According to r2SCAN meta-GGA, the complex formed by a hydrogen interstitial and a tantalum-for-hafnium substitution (Hᵢ–Ta_Hf) in o-hafnia (Pca2₁, No. 29) (charge 0, C1 symmetry, atom: the defect's H, with 1 Ta, 5 O and 1 Hf as neighbours) has an on-site force constant along the stiffest axis (all other atoms fixed) of 12.4 eV/Å², an on-site force constant along the intermediate principal axis (all other atoms fixed) of 5.85 eV/Å², a self-force constant along the softest principal axis with the rest of the lattice frozen of 5.20 eV/Å² and a H − D isotopic difference in harmonic zero-point vibrational energy (ZPVE) of 77 meV.

According to ωB97M-V//r2SCAN+rVV10, the reaction O-SiHCl2* + O3 → O-SiCl2(OOOH)* (oxidant's insertion; following O-H* + SiHCl3 → O-SiHCl2* + HCl; the grafted Si is bonded to one O of the surface) on OH-terminated α-cristobalite SiO₂(101), 4.9 single SiOH/nm² (1.63 nm² simulation cell) (remark: not checked against measurements; one determinant describes ozone poorly) has a ΔE‡ (from the adsorbed state) of 0.81 eV, a ΔETS with reactants at infinite separation as reference of 0.54 eV, a barrier for the reverse reaction of 4.33 eV and a max(Ej − Ei) over all states i and later states j of the reaction path of 0.81 eV.

At the r2SCAN meta-GGA level, an O atom (bonded to 2 In and 1 Ga; 2.68 Å from the defect) at an O vacancy holding two H (charge 0; as two H on metals; the missing O was bonded to 2 In and 2 Ga; nearest metals Ga at 2.0 Å, Ga at 2.0 Å, In at 2.6 Å, In at 2.6 Å and Ga at 3.5 Å) in amorphous oxide of In and Ga in the atomic ratio 2:1 (remark: such values missed their lab check; a learned potential made the glass) shows an oxygen-17 quadrupolar coupling C_Q of 5.38 MHz and an EFG tensor asymmetry of 0.36.

At the GGA-PBEsol level, P21/c HfO₂ with 18.8% of the cations replaced by Ho, charge-balanced by O vacancies at 4.69% site concentration (σ = 0, single SQS configuration, Hf₂₆Ho₆O₆₁) (remark: not checked against measurements) shows an average ion-clamped dielectric constant ε∞ of 4.76.

According to rev-vdW-DF2//r2SCAN+rVV10, the reaction SiH2Cl* + H* → SiH2* + HCl(g) (elimination from an adsorbed fragment; the group's Cl leaves with the other site's H) at the two atoms of one dimer (Ge-SiH2Cl and Ge-H) on H/Ge(001)-(2×1), H-covered everywhere but the reaction site (2.56 nm² simulation cell) (remark: not checked against measurements; a lower path may exist) has an activation barrier relative to the start of the reaction pathway of 2.34 eV.

According to r2SCAN meta-GGA, Al on Si's site at the perfect screw dislocation in silicon carbide (F4̄3m, No. 216) (Burgers vector 1/2⟨110⟩, line along ⟨110⟩, core structure: glide set, reconstructed with a double period, one defect per 12.3 Å of line) has a nearest-neighbour distance of Al in the bulk, charge state -1 of 1.97 Å and a net charge on the aluminum atom from Löwdin population analysis, for the bulk defect with total charge -1 of 0.82 e.

At the B3LYP-D4/C-PCM level, the second intermediate in the aqueous cleavage of the Si-N bond of Si(NH2)2-NH in the ring Si(NH2)2NH(SiH2NH)3 (a cluster model of silicon nitride) by F⁻ (3 further explicit waters, etchant at 1 mol/L, associative path; at this point: adduct) shows a Si–N distance to the leaving group of 1.750 Å, a new-bond length d(Si–F) of 1.726 Å and an angle between the newly formed bond and the leaving-group bond of 92 °.

According to optB88-vdW//rev-vdW-DF2, the CH₂N–H bond-breaking step CH₃N* → CH₂N* + H* on Al-terminated D023-ZrAl₃(110) (remark: not checked against measurements) has a reaction energy for separately adsorbed reactants and products of 0.28 eV.

At the PBEsol on HSE06 geometries level, a rhodium-for-germanium substitution (RhGe) in rutile germania (charge 0, spin 1/2, about D2h symmetry, nucleus: O with 3 Ge at 1.87 to 1.92 Å, 3.46 Å from the atom with the most spin, mean of 4 alike) shows an isotropic part of the ¹⁷O hyperfine tensor of 0.96 MHz, an A_dip(¹⁷O) (A∥ = A_iso + 2A_dip) of 0.40 MHz, an electric quadrupole interaction constant eQV_zz/h of O-17 of 7.71 MHz and a Voronoi spin population of the atom of 0.003 electrons.

According to r2SCAN+rVV10, a Si atom (in SiH2; bonded to 2 H, and to 4 Cu of the surface) of reacted SiH2I2 (split into SiH2 (on Cu) and 2 × I (on Cu)) on uncovered (100) face of copper (at a coverage of 0.99/nm²) (remark: other products may be lower) has a min. Si-H bond distance of 1.49 Å, a longest Si-H bond distance of 1.64 Å, a shortest Si–Cu bond length to the surface of 2.32 Å, a distance from Si to the farthest surface Cu atom bonded to it of 2.34 Å and a height h above the top non-H atom of the adsorbate-free slab of 1.5 Å.

According to LAK ΔSCF on r2SCAN geometries, an O atom (bonded to 1 Hf at 2.10 Å and 3 Mo at 2.11 to 2.29 Å; 2.2 Å from the defect's centre; 1.5 Å into the monoclinic HfO2(010) from the electrode's outer plane) at an O vacancy (1.7 Å into the monoclinic HfO2(010) from the electrode's outer plane) in a stack of Mo(110)/m-HfO₂(010)/Mo(110) MIM structure with 5.6 added oxygen atoms per nm² (remark: atoms' shifts narrowly missed their lab check; one small model of the interface) has an O 1s CLS vs. the same atom with the defect absent of 0.20 eV.

According to TASK on r2SCAN geometries, In₂O₃ (cubic, Ia-3) with a substitutional Pb content of 9.5×10²⁰/cm³ (3.12% of In lattice sites) (neutral impurity under periodic boundary conditions, site surrounded by 6 O, site-symmetry group 2, cell held at the undoped r2SCAN lattice, without spin-orbit coupling) (remark: not checked against measurements; another form is close in energy, and other methods may prefer it; its carriers are neither clearly free nor bound) has a net magnetic moment per dopant of 0.87 μ_B, a local magnetic moment of Pb of 0.28 μ_B and a magnetic moment μNN on the neighbors of Pb of 0.45 μ_B.